Calculated properties

- a-SiN:H with 20 at.% H (Si44N62H26 model), reaction Si-H + NH3 → Si-NH2 + H2 of one molecule with one Si-H bond, attack at Si with bonds of 1.48 Å to H and 1.72, 1.73 and 1.75 Å to N, leaving H attached to 1 Si, at one 1.48 Å bond selected for a low-energy TS: r²SCAN+rVV10 (remark: this method missed its lab check on reaction energies; the glass is a bond-switching model) Δ_rG at 25 °C and gas partial pressures of 1 bar each, with the by-product released as a gas -0.80 eV, Δ_rG at 400 °C and gas partial pressures of 1 bar each, with the by-product released as a gas -0.69 eV, Δ_rG at 900 °C and gas partial pressures of 1 bar each, with the by-product released as a gas -0.60 eV
- the gas-phase dissociation POCl2⁺ → POCl⁺ + Cl: ωB97M-V//ωB97X-D3(BJ) (remark: not checked against measurements) E_diss at 0 K 3.77 eV
- TiTaN2 [I41/amd], interstitial Li, an ordered alloy: PBEsol on r²SCAN geometries (remark: not checked against measurements) E_sol(Li) vs. bulk Li 4.08 eV
- gas-phase oxidative addition Ru(C2H5)Cp(CO) + SiH4 → RuH(C2H5)(SiH3)Cp(CO): PBE0-D3(BJ)//ωB97X-D3(BJ) (remark: the same calculation in ωB97M-V missed its lab check on transition metals' reaction enthalpies; the bond is only partly broken in the product) enthalpy change from reactants to products at 298 K -94.8 kJ/mol
- gas-phase dissociative ionization e⁻ + SeMe(SiH3) → Se(SiH3) + CH3⁺ + 2 e⁻: B2GP-PLYP-D3(BJ)//ωB97X-D3(BJ) (remark: not checked against measurements) thermodynamic threshold energy at 0 K 12.35 eV
- the gas-phase dissociation ZrCl2(NEtMe) → ZrCl2 + NEtMe: B2GP-PLYP-D3(BJ)//ωB97X-D3(BJ) (remark: not checked against measurements) bond dissociation energy D_0 4.22 eV
- an isolated pair of neutral Ne and Ti atoms, lowest electronic state found, classical scattering by the repulsive part of the potential, by centre-of-mass energy: scalar-relativistic PBE0 (remark: not checked against measurements) momentum-transport cross section for collisions at 100 eV 2.55 Å², momentum-transport cross section for collisions at 300 eV 1.36 Å², momentum-transport cross section for collisions at 1000 eV 0.655 Å², momentum-transport cross section for collisions at 3000 eV 0.277 Å²
- amorphous In-Ga-Zn oxide (In:Ga:Zn = 1:2:1), O atom (neighbours Ga at 1.87 Å (which has 5 O), Zn at 1.92 Å (4 O), In at 2.04 Å (5 O); 2.71 Å from the defect) at an O vacancy (charge 0; the missing O was bonded to 1 In and 2 Ga; nearest metals In at 1.6 Å, Ga at 1.7 Å, Ga at 2.1 Å, Ga at 3.5 Å and Ga at 3.7 Å): r²SCAN with half a core hole (remark: such values missed their lab check; a learned potential made the glass) ΔE_onset (O K-edge XAS, relative to the same atom without the defect) -0.72 eV, O K-edge XANES centroid shift (same atom, with defect minus without) 0.74 eV
- Bi4Cd3Ba2 [Cmce, No. 64], r2SCAN-optimized geometry with lattice parameters a < c < b: r²SCAN with spin–orbit coupling (remark: without dispersion, so weakly bound layers or chains may lie too far apart) mean Fermi velocity v_F 5.47 ×10⁵ m/s
- gaseous (N,N'-diisopropylacetamidinato)copper dimer ([Cu(iPr-amd)]2), C atom (bonded to 2 N and C; one of 2 alike), gas phase, single molecule: r²SCAN ΔSCF on r²SCAN+rVV10 geometries (remark: its lab check passed, but lacked some of these elements) C 1s binding energy (referenced to the vacuum level, calibrated to one measured line) 291.31 eV, C 1s binding energy shift relative to C bonded to 4 H in gas-phase CH4 0.47 eV, initial-state part of BE(C 1s) − BE(1s of C bonded to 4 H in CH4 gas) 2.31 eV, final-state effect on the C 1s core-electron binding energy shift from C bonded to 4 H in gaseous CH4 -1.84 eV
- hydroxylated monoclinic HfO2(-111) with 2.3 terminal and 2.3 bridging OH/nm², reaction O-H* + Hf(MeCp)2Me(OMe) → O-Hf(MeCp)Me(OMe)* + MeCpH (first ligand exchange), periodic surface cell, 1.31 nm²: HSE06-D3(BJ)//r²SCAN+rVV10 (remark: r2SCAN+rVV10 missed its lab check on barriers; a higher saddle may lie on the way; crowded by its periodic images) E_a from the adsorbed state 1.31 eV, E_TS − E(separated reactants) -0.55 eV, E_b,rev referenced to the adsorbed products 1.98 eV, max(E_j − E_i) over all states i and later states j of the reaction path, including the desorbed state 1.31 eV
- CH2CHCH2* + O* -> CH2CHCH* + OH* on Rh (211): rev-vdW-DF2 (remark: this method missed its lab check) E_act vs. separately adsorbed reactants 1.61 eV